## HgV2O6 (C2/m), (201) surface
r²SCAN+rVV10 results
semilocal IP: 7.71 eV
electron affinity (semilocal DFT): 5.40 eV

## InNHF(0001) (P-3m1)
r²SCAN+rVV10 results
semilocal IP: 7.04 eV
electron affinity (semilocal DFT): 5.19 eV

## LiI (Fm-3m), (100) surface, against: Si
r²SCAN+rVV10 results
semilocal IP: 6.15 eV
electron affinity (semilocal DFT): 1.20 eV
experimental value: LiI (Fm-3m): ionisation energy = 7.3 eV (photoemission threshold), electron affinity = 1.4 eV

## TlIn4O5(OH)Cl4 (Cmc21), (010) surface
r²SCAN+rVV10 results
semilocal IP: 7.70 eV
electron affinity (semilocal DFT): 6.27 eV

## RbKPdTeO5(001) (Pmmn)
r²SCAN results
semilocal IP: 2.05 eV
electron affinity (semilocal DFT): 0.19 eV

## LiMgGaO3 (lithium magnesium gallium oxide) (Cmc21), (010) surface
r²SCAN+rVV10 results
semilocal IP: 6.04 eV
electron affinity (semilocal DFT): 2.61 eV

## alpha-strontium phosphate(0001), against: SiC
r²SCAN results
semilocal IP: 4.57 eV
electron affinity (semilocal DFT): -1.85 eV

## Ba2BiRhO5 (barium bismuth rhodium oxide) (Cmcm), (001) surface
r²SCAN+rVV10 results
remark: from the mean of two faces 0.7 eV apart; the crystal distorts in a learned potential
semilocal IP: 2.48 eV
electron affinity (semilocal DFT): 2.25 eV

## scheelite-type sodium perrhenate(101)
r²SCAN+rVV10 results
remark: about 1.1 eV more on a face of like energy
semilocal IP: 7.31 eV
electron affinity (semilocal DFT): 3.34 eV

## Mn4O4(HF)2(H5O2)(OH)4F5(001) (P-1)
r²SCAN+rVV10 results
remark: from the mean of two faces 0.4 eV apart
semilocal IP: 7.73 eV
electron affinity (semilocal DFT): 6.54 eV

## Na2Cr2O7 (P-3), (11-20) surface
r²SCAN+rVV10 results
remark: the crystal distorts in a learned potential
semilocal IP: 7.26 eV
electron affinity (semilocal DFT): 5.50 eV

## GaSn3I5BrCl3(0001) (P-3)
r²SCAN+rVV10 results
semilocal IP: 7.21 eV
electron affinity (semilocal DFT): 4.99 eV